Formula	Symmetry	Case	Theory	Result
trigonal RbScSbH	P3m1, trigonal	-	PBEsol	incompressibility 20 GPa
trigonal Pd$_2$Ga$_2$Ge	P$\bar{3}$m1, trigonal	-	vdW-DF3-opt2	ΔE$_f$ -0.4 eV per atom
tetragonal Ti$_4$Fe	I4/m, tetragonal	pressurized to 12 GPa	r²SCAN	average volume per atom 14 Å3/atom
MgSn2HgTe4	P2/m	-	PBEsol	mean distance d$_{avg}$ of the 6 nearest atoms from the Te site 3.067 Å